r²SCAN run on rhombohedral BaSrAgZn [R3m] finished: resistivity times mean free path, ρλ (along c) = 23.74 10⁻¹⁶ Ω m²
r²SCAN run on tetragonal ZrHfAg [P4/nmm] finished: resistivity times mean free path, ρλ (along c) = 18.19 10⁻¹⁶ Ω m²
GGA-PBEsol run on Ag3AuInSn [P3m1] finished: resistivity times mean free path, ρλ (along c) = 12.45 10⁻¹⁶ Ω m²
r²SCAN run on tetragonal SrCuRuGe2 [I-4m2] finished: resistivity times mean free path, ρλ (along c) = 26.24 10⁻¹⁶ Ω m²
r²SCAN run on tetragonal TaVSi2As2 [P4mm] finished: resistivity times mean free path, ρλ (along c) = 43.47 10⁻¹⁶ Ω m²
GGA-PBEsol run on rhombohedral HfNbMo3 [R3m], same cell size and shape as TaNbMo3 finished: resistivity times mean free path, ρλ (along c) = 10.04 10⁻¹⁶ Ω m²
r²SCAN run on tetragonal Ba2SrInC [P4/mmm], same cell size and shape as Ba2SrInO finished: resistivity times mean free path, ρλ (along c) = 10.50 10⁻¹⁶ Ω m²
r²SCAN run on tetragonal LaRuRh2B [P4/mmm], same cell size and shape as ScRuRh2B finished: resistivity times mean free path, ρλ (along c) = 8.335 10⁻¹⁶ Ω m²
r²SCAN run on tetragonal LuY4 [I4/m] finished: resistivity times mean free path, ρλ (along c) = 10.43 10⁻¹⁶ Ω m²
r²SCAN run on MgTi2Ir3 [P4/mmm] finished: resistivity times mean free path, ρλ (along c) = 6.199 10⁻¹⁶ Ω m²
GGA-PBEsol run on AgAl4 [R-3m] finished: resistivity times mean free path, ρλ (along c) = 8.477 10⁻¹⁶ Ω m²
GGA-PBEsol run on tetragonal MgZr2Rh3 [P4/mmm], same cell size and shape as MgTi2Rh3 finished: resistivity times mean free path, ρλ (along c) = 11.40 10⁻¹⁶ Ω m²
r²SCAN run on tetragonal HfAlSe [P4/nmm], same cell size and shape as HfGaSe (remark: doubtful: two programs disagree under PBEsol) finished: resistivity times mean free path, ρλ (along c) = 62.69 10⁻¹⁶ Ω m²
r²SCAN run on tetragonal La2Cu2GeSi [P4mm], same cell size and shape as La2Ru2GeSi finished: resistivity times mean free path, ρλ (along c) = 124.3 10⁻¹⁶ Ω m²
r²SCAN run on tetragonal YCuNiB2C [I-4m2] finished: resistivity times mean free path, ρλ (along c) = 15.32 10⁻¹⁶ Ω m²
GGA-PBEsol run on Sr2Zn [I4/mmm] finished: resistivity times mean free path, ρλ (along c) = 21.85 10⁻¹⁶ Ω m², Poisson's ratio (Hill average) = 0.203, longitudinal speed of sound in a polycrystal = 3.271 km/s, transverse speed of sound in a polycrystal = 1.996 km/s, elastic Debye temperature = 200.1 K